Calculated properties

Q: What does PBEsol give for Fe6Pt3PdNi2 (space group P4/mmm)?
A: The elastic stiffness constant C13 is 160.3 GPa, the elastic stiffness constant C33 is 322.8 GPa, the elastic stiffness constant C44 is 131.7 GPa, the largest on-site spin moment is 2.877 Bohr magnetons and the Voigt-Reuss-Hill Poisson ratio ν_VRH is 0.288.

Task: estimate the rVV10 result for InSbSSe2 (space group P3m1).
Answer: elastic stiffness constant C13 20.13 GPa, elastic stiffness constant C33 48.07 GPa, elastic stiffness constant C44 8.70 GPa and Voigt-Reuss-Hill Poisson ratio ν_VRH 0.361

Task: estimate the PBEsol result for TaPdZn2 (space group P4/mmm).
Answer: elastic stiffness constant C13 161.2 GPa, elastic stiffness constant C33 169.4 GPa, elastic stiffness constant C44 114.9 GPa, Voigt-Reuss-Hill Poisson ratio ν_VRH 0.359, longitudinal wave speed cL in a polycrystal 4.490 km/s and polycrystalline shear wave velocity 2.104 km/s

Task: estimate the r²SCAN result for RhCo8 (space group I4/mmm).
Answer: elastic stiffness constant C13 175.7 GPa, elastic stiffness constant C33 282.5 GPa, elastic stiffness constant C44 156.2 GPa, largest on-site spin moment 1.988 Bohr magnetons, Voigt-Reuss-Hill Poisson ratio ν_VRH 0.290 and longitudinal wave speed cL in a polycrystal 6.092 km/s

Q: What does PBEsol give for Cr2TaNbC4 (space group R-3m)?
A: The elastic stiffness constant C13 is 178.5 GPa, the elastic stiffness constant C33 is 502.3 GPa, the elastic stiffness constant C44 is 228.4 GPa, the largest on-site spin moment is 1.526 Bohr magnetons, the Voigt-Reuss-Hill Poisson ratio ν_VRH is 0.238 and the longitudinal wave speed cL in a polycrystal is 7.654 km/s.

Q: What does PBEsol give for RhCo3 (space group P63/mmc)?
A: The elastic stiffness constant C13 is 129.9 GPa, the elastic stiffness constant C33 is 442.4 GPa, the elastic stiffness constant C44 is 106.1 GPa, the largest on-site spin moment is 1.721 Bohr magnetons, the Voigt-Reuss-Hill Poisson ratio ν_VRH is 0.296 and the longitudinal wave speed cL in a polycrystal is 5.967 km/s.

Task: estimate the PBEsol result for Y2FeCo3 (space group P63/mmc).
Answer: elastic stiffness constant C13 85.07 GPa, elastic stiffness constant C33 183.6 GPa, elastic stiffness constant C44 29.64 GPa, largest on-site spin moment 2.190 Bohr magnetons, Voigt-Reuss-Hill Poisson ratio ν_VRH 0.364 and longitudinal wave speed cL in a polycrystal 4.671 km/s

Task: estimate the PBEsol+D3 result for Sb2S2Te (space group R-3m) (remark: doubtful: it relaxed to a cell whose proportions differ from the given one's by over 8%).
Answer: elastic stiffness constant C13 36.94 GPa, elastic stiffness constant C33 70.31 GPa, elastic stiffness constant C44 49.42 GPa and Voigt-Reuss-Hill Poisson ratio ν_VRH 0.253

Q: What does PBEsol give for Zr2ZnN (space group R-3m)?
A: The elastic stiffness constant C13 is 89.57 GPa, the elastic stiffness constant C33 is 196.3 GPa, the elastic stiffness constant C44 is 59.41 GPa, the Voigt-Reuss-Hill Poisson ratio ν_VRH is 0.309, the longitudinal wave speed cL in a polycrystal is 5.561 km/s and the polycrystalline shear wave velocity is 2.922 km/s.

Q: What does PBEsol give for Fe7GaAl4 (space group P-3m1)?
A: The elastic stiffness constant C13 is 66.43 GPa, the elastic stiffness constant C33 is 294.4 GPa, the elastic stiffness constant C44 is 63.98 GPa, the largest on-site spin moment is 2.184 Bohr magnetons, the Voigt-Reuss-Hill Poisson ratio ν_VRH is 0.291 and the longitudinal wave speed cL in a polycrystal is 6.191 km/s.

Task: estimate the PBEsol result for CoNi3Cu2 (space group P-3m1).
Answer: elastic stiffness constant C13 118.4 GPa, elastic stiffness constant C33 374.3 GPa, elastic stiffness constant C44 75.53 GPa, largest on-site spin moment 1.700 Bohr magnetons, Voigt-Reuss-Hill Poisson ratio ν_VRH 0.309 and longitudinal wave speed cL in a polycrystal 5.896 km/s

Q: What does PBEsol give for LaNbMnGe2 (space group I-4m2)?
A: The elastic stiffness constant C13 is 68.89 GPa, the elastic stiffness constant C33 is 152.5 GPa, the elastic stiffness constant C44 is 62.47 GPa, the largest on-site spin moment is 2.665 Bohr magnetons and the Voigt-Reuss-Hill Poisson ratio ν_VRH is 0.300.

Q: What does PBEsol give for Na4BaAs2 (space group R-3m)?
A: The elastic stiffness constant C13 is 13.51 GPa, the elastic stiffness constant C33 is 44.07 GPa, the elastic stiffness constant C44 is 15.32 GPa, the Voigt-Reuss-Hill Poisson ratio ν_VRH is 0.240, the longitudinal wave speed cL in a polycrystal is 3.892 km/s and the polycrystalline shear wave velocity is 2.276 km/s.

Q: What does PBEsol give for Y2PdGa (space group P4/mmm)?
A: The elastic stiffness constant C13 is 69.51 GPa, the elastic stiffness constant C33 is 102.4 GPa, the elastic stiffness constant C44 is 39.37 GPa, the Voigt-Reuss-Hill Poisson ratio ν_VRH is 0.324, the longitudinal wave speed cL in a polycrystal is 4.320 km/s and the polycrystalline shear wave velocity is 2.203 km/s.

Q: What does PBEsol give for YMnGe (space group P4/nmm)?
A: The elastic stiffness constant C13 is 65.68 GPa, the elastic stiffness constant C33 is 132.0 GPa, the elastic stiffness constant C44 is 61.57 GPa, the largest on-site spin moment is 2.150 Bohr magnetons, the Voigt-Reuss-Hill Poisson ratio ν_VRH is 0.253 and the longitudinal wave speed cL in a polycrystal is 5.181 km/s.

Q: What does PBEsol give for MgSc2Se (space group R-3m)?
A: The elastic stiffness constant C13 is 39.22 GPa, the elastic stiffness constant C33 is 79.56 GPa, the elastic stiffness constant C44 is 41.16 GPa, the Voigt-Reuss-Hill Poisson ratio ν_VRH is 0.268, the longitudinal wave speed cL in a polycrystal is 5.181 km/s and the polycrystalline shear wave velocity is 2.917 km/s.

Q: What does PBEsol give for KAcCl4 (space group P4/mmm)?
A: The elastic stiffness constant C13 is 13.61 GPa, the elastic stiffness constant C33 is 37.07 GPa, the elastic stiffness constant C44 is 8.92 GPa and the Voigt-Reuss-Hill Poisson ratio ν_VRH is 0.294.

Q: What does PBEsol give for BaVAsO6 (space group P312)?
A: The elastic stiffness constant C13 is 56.33 GPa, the elastic stiffness constant C33 is 128.6 GPa, the elastic stiffness constant C44 is 36.98 GPa, the Voigt-Reuss-Hill Poisson ratio ν_VRH is 0.330, the longitudinal wave speed cL in a polycrystal is 5.769 km/s and the polycrystalline shear wave velocity is 2.907 km/s.

Q: What does PBEsol give for CoCu3Al5 (space group I-4m2)?
A: The elastic stiffness constant C13 is 84.20 GPa, the elastic stiffness constant C33 is 165.0 GPa, the elastic stiffness constant C44 is 33.42 GPa, the largest on-site spin moment is 0.842 Bohr magnetons, the Voigt-Reuss-Hill Poisson ratio ν_VRH is 0.348 and the longitudinal wave speed cL in a polycrystal is 5.803 km/s.

Q: What does PBEsol give for MgBeZn2O4 (space group I-42m)?
A: The elastic stiffness constant C13 is 134.1 GPa, the elastic stiffness constant C33 is 181.5 GPa, the elastic stiffness constant C44 is 91.48 GPa, the Voigt-Reuss-Hill Poisson ratio ν_VRH is 0.333, the longitudinal wave speed cL in a polycrystal is 7.106 km/s and the polycrystalline shear wave velocity is 3.560 km/s.

Task: estimate the PBEsol result for KLi2SbSe4 (space group I-42m).
Answer: elastic stiffness constant C13 15.94 GPa, elastic stiffness constant C33 23.98 GPa, elastic stiffness constant C44 12.13 GPa, Voigt-Reuss-Hill Poisson ratio ν_VRH 0.287, longitudinal wave speed cL in a polycrystal 3.183 km/s and polycrystalline shear wave velocity 1.740 km/s

Task: estimate the PBEsol result for Ga4AlSb5 (space group I-4).
Answer: elastic stiffness constant C13 37.86 GPa, elastic stiffness constant C33 81.43 GPa, elastic stiffness constant C44 39.12 GPa, Voigt-Reuss-Hill Poisson ratio ν_VRH 0.253, Vickers hardness HV from an empirical formula 4.669 GPa and longitudinal wave speed cL in a polycrystal 4.202 km/s

Q: What does PBEsol give for Mg2Cd2ZnTe5 (space group I-4m2)?
A: The elastic stiffness constant C13 is 34.64 GPa, the elastic stiffness constant C33 is 53.09 GPa, the elastic stiffness constant C44 is 18.82 GPa and the Voigt-Reuss-Hill Poisson ratio ν_VRH is 0.344.

Q: What does PBEsol give for VGa3 (space group I4/mmm)?
A: The elastic stiffness constant C13 is 55.69 GPa, the elastic stiffness constant C33 is 257.2 GPa, the elastic stiffness constant C44 is 81.39 GPa, the Voigt-Reuss-Hill Poisson ratio ν_VRH is 0.219, the longitudinal wave speed cL in a polycrystal is 5.744 km/s and the polycrystalline shear wave velocity is 3.446 km/s.